Simulation summary

Calculations on the (La_{Zr}–Sc_{Zr}) defect complex in monoclinic zirconium(IV) oxide with HSE06 (remark: the host may rearrange around La_Zr–Sc_Zr(0)) yield a transition level ε(−2/0) measured from the VBM of 1.41 eV and a transition level ε(−2/0) measured down from the CBM of 3.80 eV.
With r2SCAN, we obtain for B on C's site next to B on Si's site in 4H-SiC [P63mc] a transition level ε(−1/0) measured from the VBM of 0.98 eV and a transition level ε(−2/−1) measured from the VBM of 1.41 eV.
With PBE0, we obtain for the (Al_{Y}–Si_{Y}) defect complex in bixbyite yttrium sesquioxide (remark: some electrons of Al_Y–Si_Y(-2) may be the host's own) a transition level ε(−2/−1) measured from the VBM of 5.80 eV.
With HSE06, we obtain for the (C_{Si}–Cu_{i}) defect complex in elemental silicon (Si) (remark: the host may rearrange around C_Si–Cu_i(-1)) a transition level ε(−1/+1) measured from the VBM of 0.94 eV and a transition level ε(−1/+1) measured down from the CBM of 0.21 eV.
With DD-RSH-CAM, we obtain for N_{O} in tetragonal yttrium oxide fluoride a transition level ε(+2/+3) measured from the VBM of 2.68 eV, a transition level ε(+2/+3) measured down from the CBM of 5.73 eV, a transition level ε(−1/0) measured from the VBM of 3.63 eV and a transition level ε(−1/0) measured down from the CBM of 4.78 eV.
Calculations on the (Ga_{Hf}–Ti_{Hf}) defect complex in hafnium zirconate (HfZrO4) [Pc] (chemically ordered alloy) with r2SCAN (remark: the host may rearrange around Ga_Hf–Ti_Hf(+1)) yield a transition level ε(0/+1) measured from the VBM of -0.06 eV.
Calculations on V_{Cs} in cesium tetrathioarsenate (Cs3AsS4) [Pnma] (4c lattice site at (0.16, 0.25, 0.09) in reduced coordinates) with r²SCAN+rVV10 with HSE06 band edges (remark: further charges may be stable) yield a transition level ε(−1/0) measured from the VBM of 1.09 eV and a transition level ε(−1/0) measured down from the CBM of 2.38 eV.
Calculations on the (V_{Te}–H_{i}) defect complex in cadmium(II) telluride (CdTe) with HSE06 yield a transition level ε(+1/+3) measured from the VBM of 0.07 eV, a transition level ε(+1/+3) measured down from the CBM of 1.44 eV, a transition level ε(−1/+1) measured from the VBM of 1.48 eV and a transition level ε(−1/+1) measured down from the CBM of 0.04 eV.